We ran MS-PBEl on Se_F (site 1 of 3) in Cs₃YF₆ (space group P1̄) (substituted fraction x = 1/18) (remark: doubtful: it includes the strain energy of another functional's geometry) and found that its substitution energy is 4.8 eV.
When Au_Cu (site 4 of 5) in Pt₃AgCu₈ (space group Pmmm) (substituted fraction x = 1/32) is calculated with optPBE-vdW (remark: doubtful: it includes the strain energy of another functional's geometry), the substitution energy is 0.3 eV.
When Sb substituting for Pt in PtTe5 (space group Cmmm) (1 in 6) is calculated with DFT-PBEsol (remark: doubtful), the substitution energy is 0.8 eV.
We ran DFT-PBEsol on a vanadium substitutional on Hf (site 2 of 2) in Hf₂ZrTi₃N₆ (space group P3m1) (substituted fraction x = 1/8) and found that its substitution energy is 1.5 eV.